First-principles data

The (010) facet of Y2PdCuAl4 (Amm2) (film thickness 10.6 Å) was studied in optPBE-vdW, where its DOS near EF (about ±0.2 eV) equals 0.521 states/eV per atom.
Within HSE06 hybrid DFT, the neutral tungsten vacancy in TaWSe4 (Pmma) (24-atom simulation cell) (remark: doubtful: the cells may differ in a second way, such as a distortion that only some of them made, so their differences needn't come from the stated change) is found to have a DOS near EF (about ±0.4 eV) of 0.247 states/eV per atom.
Titanium at the vanadium position (site 1 of 2) in V3Mo5N8 (P-6m2) (16.7% Ti-doped) was studied in DFT (PBEsol), where its DOS near EF (about ±0.4 eV) equals 0.466 states/eV per atom, its spin polarisation near the Fermi level equals -1.74 %, its total spin moment per cell equals 0.530 μ_B and its max. atomic spin moment ms equals 0.223 μ_B.
Within r2SCAN meta-GGA, niobium at the cobalt position in Co3Si (P6_3/mmc) (on 1 of 18 sublattice sites) is found to have a DOS near EF (about ±0.4 eV) of 1.010 states/eV per atom.